* trigonal La4Ge2I3 (No. 164): r2SCAN+rVV10 density 5.64 g/cm³, energy above competing phases 10 meV/atom, cohesive energy 4.67 eV/atom, states at Fermi level 0.35 per eV per atom